Computed values

At the ωB97M-V//ωB97X-D3(BJ) level, gaseous MgCp (name: (cyclopentadienyl)magnesium) shows a change in the cation's energy on relaxing from the neutral's geometry of -0.18 eV and a change in the anion's energy on relaxing from the neutral's geometry of -0.21 eV.

According to ωB97M-V//ωB97X-D3(BJ), gaseous CrOF4 (name: tetrafluorooxochromium) (remark: spin-contaminated) has a change in the cation's energy on relaxing from the neutral's geometry (the cation is rearranged) of -2.08 eV.

At the ωB97M-V//ωB97X-D3(BJ) level, gaseous Ga(OAc) (name: (acetato)gallium) shows a change in the cation's energy on relaxing from the neutral's geometry of -0.29 eV.

According to ωB97M-V//ωB97X-D3(BJ), gaseous WO2 (name: tungsten dioxide) (remark: spin-contaminated) has a change in the cation's energy on relaxing from the neutral's geometry of -0.07 eV and a change in the anion's energy on relaxing from the neutral's geometry of -0.16 eV.

At the ωB97M-V//ωB97X-D3(BJ) level, gaseous SnCl(OH)3 (name: chlorotrihydroxotin) shows a change in the cation's energy on relaxing from the neutral's geometry of -1.11 eV and a change in the anion's energy on relaxing from the neutral's geometry of -1.23 eV.

According to ωB97M-V//ωB97X-D3(BJ), gaseous Hf(OEt)3 (name: triethoxohafnium) has a change in the cation's energy on relaxing from the neutral's geometry of -0.31 eV and a change in the anion's energy on relaxing from the neutral's geometry of 0.00 eV.

At the ωB97M-V//ωB97X-D3(BJ) level, gaseous c-C4HF7 (name: heptafluorocyclobutane) shows a change in the cation's energy on relaxing from the neutral's geometry (the cation is rearranged) of -0.91 eV.

At the ωB97M-V//ωB97X-D3(BJ) level, gaseous OsOF4 (name: tetrafluorooxoosmium) shows a change in the cation's energy on relaxing from the neutral's geometry of -0.34 eV and a change in the anion's energy on relaxing from the neutral's geometry of -0.95 eV.

According to ωB97M-V//ωB97X-D3(BJ), gaseous MoBr(CO) (name: bromo(carbonyl)molybdenum) has a change in the cation's energy on relaxing from the neutral's geometry of -0.47 eV and a change in the anion's energy on relaxing from the neutral's geometry of -0.27 eV.

According to ωB97M-V//ωB97X-D3(BJ), gaseous HfF4 (name: hafnium tetrafluoride) has a change in the cation's energy on relaxing from the neutral's geometry of -1.03 eV.

At the ωB97M-V//ωB97X-D3(BJ) level, gaseous Ga(NEtMe)3 (name: tris(ethylmethylamido)gallium) shows a change in the cation's energy on relaxing from the neutral's geometry of -0.43 eV.

At the ωB97M-V//ωB97X-D3(BJ) level, gaseous Ni(CO)(CNMe) (name: carbonyl(methyl isocyanide)nickel) shows a change in the cation's energy on relaxing from the neutral's geometry of -0.27 eV.